First-principles data

Calculations on a neutral O-site vacancy in Ruddlesden-Popper Sr$_{3}$Hf$_{2}$O$_{7}$ (No. 36) with r²SCAN yield a change of the net moment by a vacancy of 0.00 μB.
Calculations on a Sn dopant on a Ga site in orthorhombic BaCaGa$_{4}$O$_{8}$ (No. 44) with r2SCAN, against HSE06's band edges yield a dopant donor level below the conduction-band bottom of 0.93 eV, a defect's deepest level, from the nearer band edge of 0.93 eV and a defect's acceptor level, above the valence-band top of 4.07 eV.
With r²SCAN, we obtain for the (01-14) surface of trigonal Tb$_{4}$Zr$_{2}$N$_{5}$ (No. 156) a surface energy of 1.2 J/m².
With r²SCAN, we obtain for LiCoSi2O6 (C2/c) a net magnetic moment of 0.0 μB per atom.
Calculations on Zr4Co7Si6 (Im-3m) with r²SCAN yield a bulk modulus of 189 GPa.
Calculations on cubic HgZn$_{3}$Te$_{4}$ (No. 215) with r²SCAN yield a volume of 30 Å³ per atom.
With r²SCAN, we obtain for a neutral C-site vacancy in hexagonal Zr$_{4}$InC$_{2}$ (No. 194) (C-rich) a formation energy of 3.4 eV.
With HSE06, we obtain for monoclinic La$_{7}$YGa$_{8}$O$_{24}$ (No. 6) a volume of 12 Å³ per atom.
With r²SCAN, we obtain for O at infinite dilution in rhombohedral YHfN$_{2}$ (No. 166) a heat of solution of O on N's site of -6.02 eV, a heat of solution of O on N's site at saturation of 0.07 eV and a change of volume by one atom of O on N's site of -1.6 Å³.
With r²SCAN, we obtain for Fe4CoBi2 (I4/mcm) a theoretical band gap of 0.0 eV.
Calculations on trigonal PbLaBiO$_{6}$ (No. 149) with r²SCAN yield a volume of 16 Å³ per atom.
Calculations on cubic La$_{4}$Ti$_{4}$O$_{12}$NF (No. 216) with r2SCAN+U yield a formation energy of -3.4 eV per atom.
With an estimate of Ce³⁺'s light (r2SCAN+U ΔSCF and a learned potential's force constants), we obtain for Y3AlO6 (Cmc21) an estimated Stokes shift of Ce³⁺ of 0.37 eV and an estimated width of each of Ce³⁺'s two emission bands at 300 K of 256 meV.
Calculations on the (0 2 1) surface of orthorhombic ZrGa$_{2}$Si (No. 63) with r²SCAN yield a surface energy of 1.1 J/m².
With r2SCAN+rVV10, we obtain for tetragonal Ti$_{3}$Te$_{2}$ (No. 139) a net magnetic moment of 0.0 μB per atom.
With r²SCAN, we obtain for hexagonal CoMn$_{3}$MoN$_{5}$ (No. 186) a largest atomic moment of 3.55 μB and a lead of parallel spins over the best other order of -129 meV per magnetic atom.